| Compound | Symmetry | Case | Theory | Remark | Surface energy per unit area [J/m^2] |
|---|---|---|---|---|---|
| tetragonal SrCo2Ga2 | P4/nmm, no. 129 | (100) surface, 6.2 Å thick layer | r2SCAN | doubtful: it includes the strain energy of another functional's geometry | 1.00 |
| hexagonal PbS | P6_3/mmc, no. 194 | (11-20) surface, 6.1 Å thick layer | PBEsol | - | 0.55 |
| rhombohedral SrMg2Pt | R3m, no. 160 | (11-20) surface, 6.9 Å thick layer | optB88-vdW | doubtful: it includes the strain energy of another functional's geometry | 0.75 |
| monoclinic Hf2Nb3TiC6 | C2/m, no. 12 | (100) surface, 4.8 Å thick layer | PET-OMat-S (machine-learned potential) | - | 3.22 |
| Heusler ScNi2Al | - | (110) surface, 4.2 Å thick layer | HSE06 | doubtful: it includes the strain energy of another functional's geometry | 1.41 |
| MgBeSe2 | P3m1 | (11-20) surface, 7.8 Å film | SevenNet-l3i5 (machine-learned potential) | - | 0.27 |
| orthorhombic GaAl4P2As3 | Imm2, no. 44 | (100) surface, 5.9 Å thick layer | r2SCAN | - | 0.95 |
| Ni2Zn2Ge | P-3m1 | (10-10) surface, 10.2 Å film | PBEsol | - | 1.81 |
| trigonal SrAgCu2Sb2 | P-3m1, no. 164 | (10-10) surface, 7.6 Å thick layer | r2SCAN+SOC | doubtful: it includes the strain energy of another functional's geometry | 0.73 |
| BaOsF6 | R-3m | (11-20) surface, 7.5 Å film | r2SCAN+rVV10 | doubtful: it includes the strain energy of another functional's geometry | 0.37 |
| half-Heusler ZrNiGe | F-43m | (110) surface, 8.2 Å film | r2SCAN | - | 2.27 |
| rhombohedral Pb4S2SeTe | R-3m, no. 166 | (10-10) surface, 3.7 Å thick layer | PBEsol | - | 0.48 |
| Sr2RuCuO6 | I4/m | (100) surface, 7.9 Å film | r2SCAN | doubtful | 0.94 |
| rhombohedral Ni3Sn2 | R-3m, no. 166 | (10-11) surface, 13.2 Å thick layer | SevenNet-l3i5 (machine-learned potential) | - | 0.93 |
| monoclinic Ca2RuSi2 | C2/m, no. 12 | (010) surface, 8.5 Å thick layer | PBEsol | - | 1.32 |
| hexagonal LiBaBi | P6_3/mmc, no. 194 | (11-20) surface, 12.4 Å thick layer | r2SCAN | - | 0.66 |